Calculated properties

V2MoCr2 in R-3m by DFT-r2SCAN → CIELAB lightness L* 82, CIE a* -1, b* 2, CIELAB chroma C* 2
FrBa2Cr2F11 in I4/mmm by r²SCAN+U → net magnetic moment μ 0.00 Bohr magnetons per atom
Pd2Cu6Ge in C2/m by DFT-r2SCAN → free-carrier plasma frequency 5.51 eV, root-mean-square Fermi velocity 7.14 ×10⁵ m/s, product of resistivity and mean free path 12.0 ×10⁻¹⁶ Ω m², minimum unscreened plasma frequency 4.88 eV, maximum plasma frequency 6.30 eV, resistivity × MFP along the best axis 9.44 ×10⁻¹⁶ Ω m²
CoNi2Rh in I4/mmm by DFT-r2SCAN → Ni quadrupolar coupling magnitude 8.88 MHz, highest zero-field quadrupole resonance frequency of the Ni nuclei 4.44 MHz, Vzz at the Rh nucleus -1.75 ×10²¹ V/m², asymmetry parameter of the electric field gradient at Rh 0.00
NaLu(CO3)2 in C2/c by DFT-r2SCAN → electron effective mass for density of states calculations 2.2 m₀, effective density of states for electrons at room temperature 8.5e+19 cm⁻³, energy difference between the first and second conduction bands 0.37 eV, effective mass of holes 7.7 m₀, hole DOS mass mdh 14 m₀, valence band effective density of states Nv at room temperature 1.3e+21 cm⁻³
CaMnGe3 in P63/mmc by DFT-r2SCAN → Re εr at 633 nm wavelength 7.3, optical dielectric constant (imaginary part, 633 nm) 27
ordered BaCd0.5Zn0.5OTe in P3m1 by r²SCAN+rVV10 → electron effective mass for density of states calculations 0.23 m₀, effective density of states for electrons at room temperature 2.7e+18 cm⁻³, energy difference between the first and second conduction bands 0.32 eV, effective mass of holes 0.79 m₀, hole DOS mass mdh 1.8 m₀, valence band effective density of states Nv at room temperature 6.2e+19 cm⁻³
Ca2IrPd3Sn4 in P-4m2 by DFT-r2SCAN → worst-axis ρ0λ 115 ×10⁻¹⁶ Ω m²
LuFeH5 in Cmcm by DFT-r2SCAN → Vzz at the Lu nucleus -8.94 ×10²¹ V/m², asymmetry parameter of the electric field gradient at Lu 0.86, Lu quadrupolar coupling magnitude 755 MHz, highest zero-field quadrupole resonance frequency of the Lu nuclei 149 MHz, Vzz at the Fe nucleus 8.89 ×10²¹ V/m², asymmetry parameter of the electric field gradient at Fe 0.34
Ca3CoGa3 in C2/m by DFT-r2SCAN → net magnetic moment μ 0.00 Bohr magnetons per atom
Sr4Sb2N in I4/mmm by r²SCAN+rVV10 → σ_abs/V for a small spherical nanoparticle in water at λ = 400–700 nm 3.3 μm²/μm³, σ_abs/V for a small spherical nanoparticle in water at λ = 700–1350 nm 13 μm²/μm³
SbAsS3 in Pnma by r²SCAN+rVV10 shifted to the HSE06 gap → n (E ∥ a, λ = 589 nm) 4.77, refractive index along the b axis at 589 nm 4.50, refractive index for 589 nm light polarised parallel to the c-axis 3.60
TlAgNpCl6 in P-31c by r²SCAN+rVV10 → absolute local spin moment on Np including SOC 2.73 μB, spin contribution to the total magnetic moment with SOC 2.87 μB per formula unit
Fr3LaF6 in C2/m by r²SCAN shifted to the HSE06 gap+SOC → refractive index extrapolated to infinite wavelength 1.48, electronic dielectric constant 2.18, refractive index at a wavelength of 589 nm 1.49, zero-frequency electronic birefringence Δn(0) 0.004, birefringence at 589 nm 0.004, Abbe number 63
Zr4MnPd3 in P4/mmm by DFT-r2SCAN → elastic modulus c11 154 GPa, elastic modulus c12 103 GPa, elastic modulus c13 113 GPa, elastic modulus c33 149 GPa, elastic modulus c44 40.3 GPa, elastic modulus c66 38.3 GPa
FePd2Pt3 in Cmmm by DFT-r2SCAN → saturation magnetization 0.67 T, spin polarisation at the Fermi level -22 %
Cu3TaTeS3 in R3m by r²SCAN shifted to the HSE06 gap → real part of the refractive index at 589 nm with the electric field perpendicular to c 2.79, refractive index for 589 nm light polarised parallel to the c-axis 2.91
C10H10F3NO7 in P-1 by r²SCAN+rVV10 → mean atomic volume 9.0 Å^3/atom
Ti4Rh5Cu in P4/mmm by DFT-r2SCAN → worst-axis ρ0λ 52.7 ×10⁻¹⁶ Ω m²
Cu2MnO4 in Fdd2 by r²SCAN+U → mean atoms-in-molecules (AIM) charge on Cu 1.20 e, mean atoms-in-molecules (AIM) charge on Mn 1.81 e, mean atoms-in-molecules (AIM) charge on O -1.05 e
UIrSi in Pnma by DFT-r2SCAN → nearest-neighbour bond length d(Ir–Si) 2.50 angstrom, nearest-neighbour bond length d(U–Ir) 2.89 angstrom
Zr4Al2CN in P-3m1 by DFT-r2SCAN → reflectivity at 450 nm 50 %, reflectivity at 550 nm 47 %, reflectivity at 633 nm 47 %, reflectivity at 650 nm 47 %
Mg3Pt12Al in P4/mmm by DFT-r2SCAN → nearest-neighbour bond length d(Pt–Al) 2.73 angstrom, shortest Pt–Pt distance 2.73 angstrom, nearest-neighbour bond length d(Mg–Pt) 2.77 angstrom
La4Ge2Te in I-42d by DFT-r2SCAN → worst-axis ρ0λ 54.5 ×10⁻¹⁶ Ω m², spin polarization of the current 36 %